Calculated properties

Q: What does r2SCAN give for orthorhombic Ti3V2Mn3 (Immm, no. 71)?
A: The shear modulus is 71 GPa and the Young's modulus (Y) is 173 GPa.

Q: What does r²SCAN+rVV10 give for monoclinic AsS2 (P2_1, no. 4)?
A: The volumetric mass density is 3.39 g cm⁻³, the ΔE vs. competing phases is 18 meV/atom and the E_coh per atom is 3.20 eV per atom.

Q: What does r2SCAN give for tetragonal SmZrSn (I4/mmm, no. 139)?
A: The volumetric mass density is 7.31 g cm⁻³, the ΔE vs. competing phases is 11 meV/atom and the density of states at the Fermi level is 0.51 per eV per atom.

Task: estimate the HSE06, on the structure from r²SCAN+U, of the electrons alone, at long wavelengths result for orthorhombic Ho3WO7 (C222_1, no. 20).
Answer: n_max − n_min 0.044 and refractive index 2.055

Q: What does r²SCAN+rVV10 give for the (010) surface of Cs2Te3 (Cmc21)?
A: The surface energy σ is 0.25 J/m2.

Q: What does r2SCAN give for orthorhombic Al2SnO4 (Ama2, no. 40)?
A: The magnetic moment per atom is 0.00 μ_B/atom.

Task: estimate the r²SCAN+rVV10 result for Y6FeSb2 (P-62m).
Answer: volumetric mass density 5.65 g cm⁻³, ΔE vs. competing phases 24 meV/atom, E_coh per atom 4.71 eV per atom and density of states at the Fermi level 0.64 per eV per atom

Task: estimate the r2SCAN result for cubic Nb3Cr3N (Fd-3m, no. 227).
Answer: shear modulus 119 GPa and Young's modulus (Y) 301 GPa